Computed values

GGA-PBEsol predicts that CaO6SiTe [P-6c2, #188] (+4.5% strain along the [0001] axis, no transverse cell relaxation) (remark: without LO-TO splitting) has a highest-frequency Γ mode without LO–TO splitting of 789 1/cm.
GGA-PBEsol predicts that CaClLiSe [R3m, #160] (remark: without LO-TO splitting) has a highest-frequency Γ mode without LO–TO splitting of 365 1/cm.